Computed values

When a Ga atom (neighbours O at 1.79, 1.89 and 1.90 Å; nearest metal Ga at 2.98 Å; 1.7 Å from the defect) with the most spin in its sphere at an O vacancy (charge +1; the missing O was bonded to 1 In, 1 Ga and 2 Zn; nearest metals Ga at 1.7 Å, In at 2.4 Å, Zn at 2.4 Å, Zn at 2.9 Å and Zn at 3.4 Å) in a-InGaZnO4 model prepared by cooling at 270 K/ps is calculated with HSE06 on r2SCAN geometries (remark: a learned potential made the glass; the structure isn't a minimum in HSE06; this form is never the stable one in HSE06), the local s spin magnetization inside the PAW sphere is 0.079 electrons, the p-orbital spin population in the atom's PAW sphere is 0.094 electrons and the d component of the site-projected spin magnetisation (PAW sphere) is 0.015 electrons.